Simulation summary

Q: What does r2SCAN-D4//ωB97X-D3(BJ) give for the gas-phase dissociative ionization e⁻ + Sn(O)Me → SnMe⁺ + O + 2 e⁻ (remark: not checked against measurements)?
A: The 0 K thermochemical limit for the reaction is 10.82 eV.

Q: What does DFT (r2SCAN) give for a Ga atom (bonded to 4 O; 3.97 Å from the defect) at an O vacancy holding two H (charge 0; as two H on metals; the missing O was bonded to 1 In and 2 Ga; nearest metals Ga at 1.8 Å, In at 2.1 Å, Ga at 2.5 Å, Zn at 3.3 Å and Ga at 3.4 Å) in amorphous phase of In-Ga-Zn-O with 2:3:1 cation stoichiometry (remark: not checked against measurements; a learned potential made the glass; with the core hole its sign may differ)?
A: The initial-state Ga 1s core-level shift (CLS) from the mean Ga binding energy in the defect-free film is 0.23 eV and the initial-state ΔBE(Ga 1s) vs. the same atom without the defect is -0.02 eV.

Q: What does RPBE + defect scattering theory give for interstitial O in Al3Ta in I4/mmm (D022 structure) (remark: not checked against measurements; only the initial slope, as a whole at.% may add far less; spin-orbit coupling would change it; another form has nearly the same energy)?
A: The direction-averaged residual resistivity per atomic percent in the dilute limit is 16.5 μΩ cm per at.%.

Q: What does RPBE//rev-vdW-DF2 give for the reaction AlH2(Me-amd)* → AlH(Me-amd)* + H* on Al/Ir-terminated IrAl(110) (Me-amd: N,N'-dimethylacetamidinate)?
A: The apparent activation energy relative to the gas-phase reactant is -2.92 eV.

Q: What does RPBE//rev-vdW-DF2 give for NH2NH(a) → NH2N(a) + H(a) on the Ru(0001) facet?
A: The activation barrier relative to the adsorbed reactant is 1.30 eV.

Q: What does LDA on r2SCAN+rVV10 geometries give for an unsupported 6-cation-layer (001) slab cleaved from ferroelectric o-Hf0.5Zr0.5O2 (Pca21) (polar axis c, Hf and Zr in alternate planes, with 1 × (O replaced by NH) on each face per 26 Å² cell, faces named by its polarization as cut) (remark: not checked against measurements)?
A: The bulk energy of the parent phase with respect to monoclinic P21/c bulk is 43.9 meV per cation.

Task: estimate the LAK ΔSCF on r2SCAN geometries result for an O atom (bonded to 1 Al at 1.81 Å and 3 W at 2.03 to 2.15 Å; 3.0 Å from the defect's centre; 1.1 Å outside the electrode's outer plane) at Cl on O's site (1.8 Å into the amorphous Al2O3 from the electrode's outer plane) in a stack of amorphous Al2O3 between W(110) electrodes with 6.2 more O per nm² (remark: atoms' shifts narrowly missed their lab check; one small model of the interface; the stack has a lower, rebuilt form; includes a wider rearrangement of the stack; atoms move off their sites).
Answer: defect-induced shift in the O 1s binding energy of the same atom 0.79 eV

Q: What does ωB97M-V//ωB97X-D3(BJ) give for the reaction GeHBr2(g) → GeBr2(g) + H(g) (remark: not checked against measurements)?
A: The bond cleavage energy at 0 K is 1.32 eV.

Task: estimate the r2SCAN+rVV10 result for BH3 adsorbed on OH-terminated amorphous SiO2 (4.1 OH nm⁻²) (coverage 0.69 per nm², intact) (remark: this method missed its lab check; one small patch, and a learned potential made the glass; counts from the monomer, though the vapour can be largely dimers; the surface is metastable, as it has a lower form; at best metastable, as a reacted form is lower in r2SCAN+rVV10).
Answer: Ead (negative values indicate attraction to the surface) -1.03 eV

Q: What does ωB97M-V/SMD//B3LYP-D4 with no outer waters and a literature proton hydration energy give for the aqueous equilibrium [Pt(OH)3(H2O)]⁻ ⇌ [Pt(OH)4]²⁻ + H⁺ (remark: this method missed its lab check; the method's mean absolute error on like measurements is 4.1 log units)?
A: The pKa (25 °C) is 10.7 and the standard Gibbs free energy of reaction at 25 °C is 61.1 kJ/mol.

Task: estimate the ωB97M-V/SMD//B3LYP-D4 with no outer waters result for the aqueous conversion of [Sc(C2H6O7P2)(H2O)5]⁺ (capped trigonal prismatic, singlet, ligand bound by 2 phosphoryl O, protonated at alcohol O and phosphoryl O ×2) to [Sc(C2H6O7P2)(H2O)4]⁺ (octahedral, singlet, ligand bound by 2 phosphoryl O, protonated at alcohol O and phosphoryl O ×2) (balanced by liquid water; ligand, in any protonation state: 1-hydroxyethane-1,1-diphosphonate) (remark: not checked against measurements).
Answer: ΔG⦵ at 25 °C -2.5 kJ/mol

Q: What does hybrid DFT (HSE06) give for an interstitial H defect in the near-interface region of an amorphous Al2O3/bixbyite In2O3(001) stack (7.3 Å into the bixbyite In2O3 from interface 1, bonded to 1 O at charge +1, bonded to 2 In at charge -1) (remark: one site in one model; one charge is only metastable; its depth differs with its charge; this method missed its lab check; includes rebonding)?
A: The ΔQ (+1/-1) is 6.9 amu^½ Å.

Q: What does DFT (PBEsol) give for Mg:Hf0.5Zr0.5O2 in the antipolar Pbca phase, 3.12 cation% Mg, with compensating V_O on 1.56% of O sites (clamped to the polar phase's (111) plane at -2% biaxial strain, in its own lowest orientation, one quasi-random Zr16Hf15MgO63 cell) (remark: not checked against measurements)?
A: The minimum pseudocubic lattice parameter is 4.980 Å, the intermediate axis length of the pseudocubic unit cell is 5.037 Å and the maximum pseudocubic lattice parameter is 5.193 Å.

Task: estimate the DFT (r2SCAN) result for an In atom (bonded to 6 O; 3.84 Å from the defect) at an O vacancy holding one H (charge +1; as H on metal; the missing O was bonded to 1 In and 3 Ga; nearest metals Ga at 2.0 Å, Ga at 2.3 Å, Ga at 2.4 Å, In at 2.5 Å and Ga at 3.7 Å) in InGaZnO4 in the amorphous phase (remark: such values missed their lab check, which had only other elements; a learned potential made the glass).
Answer: ¹¹⁵In C_Q -188 MHz and ηQ 0.44

Q: What does PBEsol ΔSCF on r2SCAN+rVV10 geometries give for a surface Al atom (bonded to 6 Ru and 3 Al, and to C and Ru of the adsorbate; level with the adsorbate-free surface's top heavy atom) beside intact adsorbed tricarbonyl(1,3-cyclohexadiene)ruthenium on clean RuAl(110) (coverage 1.00 per nm²) (remark: its lab check passed, but had no case like this)?
A: The XPS chemical shift of Al 2p3/2 from the substrate component is 0.44 eV.

Task: estimate the ωB97X-D3(BJ) result for gaseous Hf(NEtMe)4⁻ (doublet, anion of: tetrakis(ethylmethylamido)hafnium (TEMAH)) (remark: more diffuse functions might bind the anion more; the ion is at best metastable).
Answer: min. Hf-N distance (centre to ligand) 2.114 Å, center-to-ligand d_max(Hf–N) 2.142 Å, θ_min(N–Hf–N) 96 deg and θ_max(N–Hf–N) 137 deg

Task: estimate the r2SCAN on r2SCAN+rVV10 geometries result for a surface Si atom (bonded to H, Si and Ge, and to Si of the adsorbate; 0.1 Å above the adsorbate-free surface's top heavy atom) beside reacted SiF2 (inserted into a surface Ge-Si bond) on dimerized (100) surface of Si0.5Ge0.5 with (2×1) periodicity and one hydrogen atom adsorbed on each dimer atom (coverage 0.82 per nm²) (remark: one random arrangement of the alloy; other products may be lower).
Answer: ground-state partial charge on Si from Bader analysis 0.75 e and net Bader charge of the core-ionized silicon atom, core-hole charge included -0.54 e

Task: estimate the transition-state theory on r2SCAN+rVV10 result for the reaction GaMe3 → C3H8Ga* + H* (by C-H scission; GaMe3 = trimethylgallium) at a full inhibitor layer of butanethiol (bound by BuSH → C4H9S* + ½ H2; 5.9 per nm²), less one molecule per cell, on bare Mo(110) (1.54 nm² cell, gas at 10 Pa) (remark: not checked against measurements; from a constrained structure, not a true saddle; the top may be a constrained point on the way into the layer; with estimated vibrations).
Answer: activation energy for reaction out of the adsorbed state from the Arrhenius equation at 250 °C 1.00 eV, log10 of the pre-exponential factor for the reaction from the adsorbed state in s⁻¹ at 250 °C 12.1, common logarithm of the forward reaction rate coefficient (per second, from the adsorbed state) at 250 °C 2.4 and log10 of the reactive uptake coefficient at 250 °C -11.2

Task: estimate the ωB97M-V//ωB97X-D3(BJ) result for the gas-phase dissociation AlF3(SMe2) → AlF2(SMe2) + F (remark: not checked against measurements).
Answer: bond cleavage energy at 0 K 7.08 eV

Q: What does harmonic transition-state theory on r2SCAN+rVV10//rev-vdW-DF2 give for the surface reaction SiF3CH3_ads → CH3_ads + SiF3_ads on CoSi2(111), Si termination (remark: the same calculation in rev-vdW-DF2 missed its lab check on barriers)?
A: The log10 of the rate constant of the forward reaction in s⁻¹ at 200 °C is -9.3, the log10 of the rate constant of the forward reaction in s⁻¹ at 300 °C is -5.7, the log10 of the rate constant of the forward reaction in s⁻¹ at 400 °C is -3.2, the log10 of the reverse rate constant in s⁻¹ at 300 °C, per site at unit coverages is -11.0 and the log10 of the reaction probability per gas-surface collision at 300 °C is -18.8.

Q: What does rev-vdW-DF2 give for the Co/Si-terminated CoSi(100) slab with Hf substituted for one of its top-layer Si atoms (remark: this method missed its lab check on pure metals; the clean slab may be magnetic)?
A: The energy to replace one silicon atom with hafnium using the elemental solids as reservoirs is 0.15 eV.

Q: What does scalar-relativistic CCSD(T) give for a single gas-phase pair of neutral Cr and Tl atoms (lowest electronic state found, relative to the separate atoms) (remark: not checked against measurements; lacks spin-orbit coupling, which matters here)?
A: The interatomic potential energy U(r) at r = 1.8 Å is 7.240 eV, the interatomic potential energy U(r) at r = 2 Å is 2.714 eV, the interatomic potential energy U(r) at r = 2.2 Å is 0.397 eV, the interatomic potential energy U(r) at r = 2.4 Å is -0.590 eV and the interatomic potential energy U(r) at r = 2.6 Å is -1.007 eV.

Task: estimate the transition-state theory on HSE06-D3(BJ)//r2SCAN+rVV10 result for the reaction [C2H3O2]* + Ru(dmbd)(CO)3 → [C2H3O2]Ru(dmbd)(CO)2* + CO (Ru(dmbd)(CO)3 = tricarbonyl(2,3-dimethylbutadiene)ruthenium) at a full inhibitor layer of acetic acid (bound by AcOH + NH2* → C2H3O2* + NH3; 4.3 per nm²) on a-Si3N4 slab terminated by NH2 (4.3 nm⁻²) and NH (4.3 nm⁻²) (1.16 nm² cell, gas at 10 Pa) (remark: not checked against measurements; from a constrained structure, not a true saddle; its edge-sharing tetrahedra may be unusually reactive; one patch of a glass that a learned potential made; the slab has a lower form; the true top may be higher; with estimated vibrations).
Answer: common logarithm of the forward reaction rate coefficient (per second, from the adsorbed state) at 250 °C -8.1

Q: What does DFT (r2SCAN) give for a Ga atom (bonded to 4 O; 2.89 Å from the defect) at interstitial H (charge -1; as a hydroxyl; nearest metals Zn at 2.4 Å, Zn at 2.4 Å, Zn at 2.4 Å, Ga at 2.9 Å and Zn at 2.9 Å) in amorphous Ga-Zn oxide (Ga:Zn = 1:5) (remark: such values missed their lab check; a learned potential made the glass; metals trap two of the electrons, and in HSE06 such forms are almost never as stable as charge +1)?
A: The gallium-71 quadrupolar coupling C_Q is 14.5 MHz and the ηQ is 0.67.

Q: What does DFT (r2SCAN) give for AlN in the flat-layer P6_3/mmc-type hexagonal structure (planarity imposed), with Zn on 8.33% and V on 4.17% of cation sites (stress-free, one quasi-random Al42Zn4V2N48 cell) (remark: not checked against measurements)?
A: The relative energy with respect to the wurtzite phase is 223.0 meV per formula unit.

Task: estimate the r2SCAN-D4//PBE0-D3(BJ) result for the gas-phase reaction GaH2(OiPr) → GaH + iPrOH (remark: not checked against measurements).
Answer: ΔH‡ (298 K), one step 217.7 kJ/mol

Q: What does HSE06 on r2SCAN+rVV10 geometries give for t-phase ZrO2 (space group P42/nmc) with 6.25 cation% Ti (clamped to the polar phase's (001) plane at +1% biaxial strain, in its own lowest orientation, one quasi-random Zr30Ti2O64 cell) (remark: the same calculation in r2SCAN+rVV10 missed its lab check; the tetragonal cell is distorted, and is tetragonal only on average)?
A: The ΔE vs. polar Pca21 film is 16.4 meV per formula unit.

Q: What does DFT (r2SCAN) give for diffusion of S along the fcc Ag Σ5 (310)[001] symmetric tilt GB (remark: this method missed its lab check; may depend on the cell's width)?
A: The total activation energy for diffusion along [1-30] is 0.84 eV, the activation energy in the easiest direction minus the bulk value is -0.74 eV and the activation energy in the easiest direction minus the bulk value, plus the segregation energy is -1.30 eV.

Task: estimate the r2SCAN+rVV10 result for a substrate-free film of 3 cation layers cut parallel to (0001) from a wurtzite-type GaN crystal (P63mc) (2×2 cell, with 1 × (N³⁻ added on the positive face and N³⁻ taken off on the negative face) per 35 Å² cell) (remark: not checked against measurements).
Answer: cation interlayer distance d_1,2, counted from the positive polar face 2.607 Å and cation interlayer distance d_2,3, counted from the positive polar face 2.591 Å

Q: What does ωB97M-V//ωB97X-D3(BJ) give for the reaction MnO2Cl(g) → MnOCl(g) + O(g) (remark: not checked against measurements; unsure, as CCSD(T) disagrees; a ground state's spin is unsure; spin-contaminated)?
A: The bond cleavage energy at 0 K is 3.11 eV.

Task: estimate the r2SCAN-D4//ωB97X-D3(BJ) result for dissociative electron attachment to gas-phase SiBrI3 yielding Br⁻ and SiI3 (remark: not checked against measurements).
Answer: 0 K thermochemical limit for the reaction 0.13 eV

Task: estimate the r2SCAN+rVV10 result for a full inhibitor layer of aniline (bound by aniline + OH* → C6H6N* + H2O) on hydroxyl-covered hexagonal La2O3(0001) (OH coverage 10.0 nm⁻²) (1.20 nm² cell, 3.3 molecules per nm²) (remark: sensitive to the site; the full layer is unfavourable at 200 °C and 100 Pa; the slab has a lower form).
Answer: average N-La bond length to the surface 2.72 Å, average C-La bond length to the surface 3.10 Å, average Bader charge on each molecule's largest adsorbed fragment -0.74 e and difference in cell dipole moment, inhibited minus uninhibited surface (positive if its positive end points outward) -0.92 e Å